crystal, space group, system, method, remark, result
Fr2MgH4, "I4/mmm, tetragonal", -, SOGGA, -, bulk modulus B0 18 GPa
VNIF3, "P-1, triclinic", -, rVV10, doubtful, harmonic average of the effective mass of holes over crystal directions 2.673 m_e
Ge2STeSe2, "Cm, monoclinic", constrained to the Si2STeSe2 lattice, r²SCAN+rVV10, -, calculated electronic band gap 0.80 eV
LaPdGa2Si, I4mm, -, r²SCAN+SOC, -, mean density of states in a window of roughly ±0.2 eV centred on EF 0.309 states/eV per atom
KB3S5, "P1, triclinic", -, DFT-LDA, -, electron band mass 1.12 m_e
ZnAlSbTe, R3m, +1% uniaxial strain along [1-100], r²SCAN, -, mean atomic volume 29.2 Å^3/atom
C15 LaCo2, Fd-3m, -, PBEsol+SOC, -, magnetic moment per atom 0.40 Bohr magnetons per atom
Sc2ZrZnCu2Al3, "Amm2, orthorhombic", -, GGA-PBEsol, -, Hill-averaged shear modulus GH 55.83 GPa; E_VRH 142.8 GPa; Voigt-Reuss-Hill Poisson ratio ν_VRH 0.279; longitudinal acoustic velocity (polycrystalline average) 6.003 km s⁻¹; transverse sound velocity vt of the polycrystalline aggregate 3.325 km s⁻¹; elastic Debye temperature θD 432.2 K